Calculated properties

* Zn₅Ir₆Ge (Cmmm), (010) face, slab thickness = 12.7 Å: r²SCAN E_surf 2.00 J/m^2
* ordered Sn₀.₅Ge₀.₅ (Pmma), (001) face, 6.2 Å thick hydrogen-passivated film: HSE06 IP 5.32 eV
* Al₉MoNbTa (Fmm2), neutral Al vacancy (next to 8 Al, 2 Mo and 2 Ta), 36-atom supercell, elemental reference states: PBEsol formation energy E_f 1.38 eV
* V₃P (I4̄): PBEsol elastic tensor component C33 387.9 GPa, elastic tensor component C44 105.6 GPa, ν_H 0.295, longitudinal sound speed in the polycrystalline material 7.670 km/s, aggregate shear-wave velocity V_S 4.136 km/s, Θ_D (elastic) 592.5 K
* Ga₂S₂Te (I4₁md), vanadium-for-Ga substitution, on 1 of 12 sublattice sites: r²SCAN cell spin magnetic moment 2 Bohr magnetons, largest on-site spin moment 1.806 Bohr magnetons
* PbN₃Br (Pnma), C-for-N substitution (site 3 of 3), on 1 of 24 sublattice sites: HSE06 calculated maximum gap around the Fermi energy 1.583 eV, calculated E_gap (HOMO-LUMO) 1.452 eV, cell spin magnetic moment 1 Bohr magnetons, largest on-site spin moment 0.278 Bohr magnetons
* ordered Sr₀.₅Ca₀.₅I₂ (P2/m), Te-for-I substitution (next to 1 Ca and 2 Sr), on 1 of 16 sublattice sites: HSE06+D3(BJ) ΔE_sub 2.84 eV
* ReMoS₃Te (Pm), neutral Li interstitial, calculated in a cell of 24 atoms: HSE06 electronic DOS in a window of about ±0.4 eV centered on the Fermi energy 0.299 states/eV per atom
* Cr2GaN (R3m), (11-20) surface, 4.2 Å film: PBEsol workfunction 4.28 eV
* Hf₈C₃N₃S₂ (P3̄m1), neutral C vacancy (site 1 of 2), calculated in a cell of 48 atoms: HSE06 electronic DOS in a window of about ±0.4 eV centered on the Fermi energy 0.216 states/eV per atom
* BaPbF₆ (barium hexafluoroplumbate) (R3̄), (112̄0) face, slab thickness = 3.7 Å: PBEsol+D3(BJ) (remark: doubtful: it includes the strain energy of another functional's geometry) E_surf 0.44 J/m^2
* ordered Ga₀.₅Al₀.₅Se₀.₅S₀.₅ (P3̄m1), 2D form, 4L: rVV10 E_vac − E_CBM 4.67 eV